Calculated properties

Sr2HfFeO6 [Fm-3m], collinear AFM, moments changing sign from one (111) plane to the next by DFT-PBE => cell volume per atom 12.4 Å^3/atom
YScGaN3 [Imm2] by SCAN => electron band mass 0.39 mₑ
CrBr2 [P42/mnm], pressure: 3 GPa by DFT-HSE06 => magnetic moment 1.33 μ_B/atom
HCoO2 [Cmcm] by DFT-r2SCAN => unit-cell parameter a 2.839 Å, unit-cell edge length b 11.25 Å, unit-cell parameter c 3.766 Å, crystal density 5.077 g/cm^3, mean distance to the closest neighbouring atom 1.553 Å [measured: HCoO2 (heterogenite, R-3m): density = 4.931 g/cm³ (calculated from X-ray cell)]
CoPt2Ni [Cm], ε_[100] = -1.5%, uniaxial by DFT-PBE => D(E) averaged from about 0.2 eV below to about 0.2 eV above E_F 1.162 states/eV per atom, average electron speed at the Fermi level 2.862 10⁵ m/s, electron spin polarization in an energy window around E_F -55.60 %, largest local magnetic moment (spin contribution) 1.860 μB
In5GaN6 [P31m] by r²SCAN+D3(BJ)-ATM => cell volume per atom 14.7 Å^3/atom
SbTaF8 [P2/m] by PBE+D3(BJ) => unit-cell parameter a 4.754 Å, unit-cell edge length b 6.648 Å, unit-cell parameter c 4.944 Å, crystal density 4.862 g/cm^3, mean distance to the closest neighbouring atom 1.956 Å, β (conventional cell) 96.33 °
ordered Ge0.25Si0.75O2 [C2], +1.6% (001) biaxial strain, out-of-plane dimension fixed by HSE06@PBE => theoretical energy band gap 6.69 eV
MgBeO2 [P3m1] by DFT-PBEsol => G_H 53.63 GPa, Young's modulus E in the Hill approximation 143.9 GPa, single-crystal elastic constant C11 214.1 GPa, single-crystal elastic constant C12 116.3 GPa, single-crystal elastic constant C13 102.5 GPa
InScNP [P3m1], +1.5% biaxial strain in the (0001) plane by DFT-HSE06 => theoretical minimum vertical band gap 1.895 eV
CdMnS2 [R-3m] by DFT-PBE => enthalpy of formation -0.50 eV atom⁻¹
brizziite (NaSbO3) by DFT-PBE => low-frequency dielectric constant 8.1
BaPd2P2 [I4/mmm], started as I4/mmm by DFT-PBEsol => incompressibility 109 GPa
PbH2 [P42/mnm], pressure: 16 GPa by DFT-PBEsol => lowest ω_opt(Γ) (< 0 if imaginary) -459.0 1/cm
Hf2ZrSn3N8 [P1] by DFT-PBE (remark: doubtful) => direction-averaged hole mass m_h (harmonic mean) 2.803 mₑ
K2MgH4 [I4/mmm], +3.6% biaxial strain in the (001) plane, other dimensions held by PBE+D3(BJ) => elastic strain energy 7.225 meV atom⁻¹, mean in-plane stress σ_∥ (positive = tensile) 1.921 GPa